Calculated properties

DFT (PBEsol) gives Mg1 S4 Se1 Zn4 (R3m, no. 160) a lowest optical phonon at the zone centre (negative if imaginary) of 39.17 cm⁻¹. PET-OMat-S (machine-learned potential) gives CsSrAl7Ge (P4mm) a lowest optical phonon at the zone centre (negative if imaginary) of 35.70 cm⁻¹. PET-OMAD-S (machine-learned potential) predicts that KLaAl2As2 (Pm) has a lowest optical phonon at the zone centre (negative if imaginary) of 67.98 cm⁻¹. DFT (PBE) gives La1 O3 Y1 (P3m1, no. 156) a lowest optical phonon at the zone centre (negative if imaginary) of 112.7 cm⁻¹, a mean electronic relative permittivity of 4.606, a long-wavelength refractive index (mean over directions) of 2.146 and a birefringence (extraordinary less ordinary index) of -0.049. DFT (PBEsol) gives Si2 V2 Zr1 (I4/mmm, no. 139) a lowest optical phonon at the zone centre (negative if imaginary) of 172.8 cm⁻¹. PET-OMAD-S (machine-learned potential) predicts that C5 Si4 Sn1 (P3m1, no. 156) (+1.6% biaxial strain in the (0001) plane) has a lowest optical phonon at the zone centre (negative if imaginary) of 99.27 cm⁻¹. DFT (PBEsol) gives Al1 As1 Ga2 P2 (I-4m2, no. 119) a lowest optical phonon at the zone centre (negative if imaginary) of 80.73 cm⁻¹. SevenNet-0 (machine-learned potential) gives Au2 Pt1 Sn1 (Fm-3m, no. 225) a lowest optical phonon at the zone centre (negative if imaginary) of 38.22 cm⁻¹. SevenNet-l3i5 (machine-learned potential) predicts that YInGa2O6 (Cm) has a lowest optical phonon at the zone centre (negative if imaginary) of 73.11 cm⁻¹. r2SCAN meta-GGA predicts that Al3 As2 Sb1 (I-4m2, no. 119) (+1% biaxial strain in the (001) plane) has a lowest optical phonon at the zone centre (negative if imaginary) of 79.27 cm⁻¹, a mean electronic relative permittivity of 9.091 and a long-wavelength refractive index (mean over directions) of 3.015. rev-vdW-DF2 predicts that Ge1 Mg1 O2 (P4mm, no. 99) has a lowest optical phonon at the zone centre (negative if imaginary) of 61.88 cm⁻¹. DFT-LDA predicts that Cl3 Si1 (C2/m, no. 12) (+4.5% shear strain between [010] and [100]) has a lowest optical phonon at the zone centre (negative if imaginary) of 33.26 cm⁻¹. r2SCAN meta-GGA predicts that AlGaN2 (P3m1) (-3% biaxial strain in the (11-20) plane, other dimensions held) has a lowest optical phonon at the zone centre (negative if imaginary) of 187.0 cm⁻¹. PET-OMAD-S (machine-learned potential) predicts that HfZrCN (P3m1) has a lowest optical phonon at the zone centre (negative if imaginary) of 113.3 cm⁻¹. DFT (PBE) gives Ga4P3As (P-4m2) a lowest optical phonon at the zone centre (negative if imaginary) of 77.16 cm⁻¹. PBE+D3(BJ) gives In2 S1 Se1 (R3m, no. 160) (+1.5% uniaxial strain along [0001]) a lowest optical phonon at the zone centre (negative if imaginary) of 40.85 cm⁻¹. r2SCAN meta-GGA predicts that TaFeSb (F-43m) (on the lattice of VFeSb) has a lowest optical phonon at the zone centre (negative if imaginary) of 212.0 cm⁻¹. Stillinger-Weber (force field) predicts that S1 Se2 Te1 Zn4 (Pm, no. 6) has a lowest optical phonon at the zone centre (negative if imaginary) of 81.10 cm⁻¹. DFT (PBEsol) gives Li2NiIn (F-43m) a lowest optical phonon at the zone centre (negative if imaginary) of 160.6 cm⁻¹. DFT (PBEsol) gives Hg2 Se1 Te1 (P3m1, no. 156) a lowest optical phonon at the zone centre (negative if imaginary) of 18.53 cm⁻¹. PET-OMat-S+D3(BJ) (machine-learned potential) predicts that Li2GeO3 (Cmc21) (+1% biaxial strain in the (010) plane) has a lowest optical phonon at the zone centre (negative if imaginary) of 152.9 cm⁻¹. PET-OMAD-S (machine-learned potential) predicts that Al1 Ga1 In2 Sb4 (P3m1, no. 156) has a lowest optical phonon at the zone centre (negative if imaginary) of 29.69 cm⁻¹. MACE-MPA-0 (machine-learned potential) gives Ti3TlC (Pm-3m) a lowest optical phonon at the zone centre (negative if imaginary) of 92.80 cm⁻¹. PET-MAD-S 1.6 (machine-learned potential) gives Br5 Li1 Na4 (I4/mmm, no. 139) a lowest optical phonon at the zone centre (negative if imaginary) of -85.02 cm⁻¹. vdW-DF-C09 gives Mg3 P2 (P-3m1, no. 164) a lowest optical phonon at the zone centre (negative if imaginary) of 171.3 cm⁻¹. PET-MAD-S 1.6 (machine-learned potential) predicts that Mg5 S3 Se2 (R3m, no. 160) has a lowest optical phonon at the zone centre (negative if imaginary) of 41.22 cm⁻¹. AM05 predicts that Ge3 Si5 (Cmm2, no. 35) (+1.6% uniaxial strain along [010]) has a lowest optical phonon at the zone centre (negative if imaginary) of 88.46 cm⁻¹. r2SCAN meta-GGA predicts that Os (P63/mmc, no. 194) has a lowest optical phonon at the zone centre (negative if imaginary) of 168.3 cm⁻¹. DFT (PBE) predicts that maldonite (Au2Bi) (at 1 GPa) has a lowest optical phonon at the zone centre (negative if imaginary) of 15.63 cm⁻¹. SevenNet-l3i5 (machine-learned potential) gives K2 S5 Si3 Sr8 (Fmm2, no. 42) a lowest optical phonon at the zone centre (negative if imaginary) of 26.64 cm⁻¹. DFT (PBEsol) gives Ba3NAs (Pm-3m) (+1% uniaxial strain along [111]) a lowest optical phonon at the zone centre (negative if imaginary) of -227.6 cm⁻¹. EAM (force field) gives Ag2CoAl (P4/mmm) (at 6 GPa) a lowest optical phonon at the zone centre (negative if imaginary) of 121.4 cm⁻¹.